Calculated properties

Compound, Symmetry, Case, Theory, Result
monoclinic MnV4O12, C2, -, r²SCAN+U, mean on site force constant (Mn) 393 N/m; mean on site force constant (V) 719 N/m; mean on site force constant (O) 257 N/m
orthorhombic MgZr2O5, Cmcm, conduction-band electrons, r²SCAN + SOC, Seebeck coefficient at 900 K (doping 1e+18 per cm³) -732 μV/K; Seebeck coefficient at 900 K (doping 1e+19 per cm³) -534 μV/K; Seebeck coefficient at 900 K (doping 1e+20 per cm³) -337 μV/K; Seebeck coefficient at 900 K (doping 1e+21 per cm³) -152 μV/K
orthorhombic ordered TiGe1.5Si0.5, Pmma, "Si 2p core level, reference: silicon, in space group 227", r2SCAN, binding energy from the Fermi level 99.31 eV; binding energy shift 0.52 eV; initial state part of the shift 0.99 eV; screening part of the shift -0.47 eV
BaAg2ZrS4, I222, -, r²SCAN+rVV10, mean on site force constant (Ag) 64 N/m; mean on site force constant (Ba) 56 N/m; mean on site force constant (Zr) 262 N/m; mean on site force constant (S) 114 N/m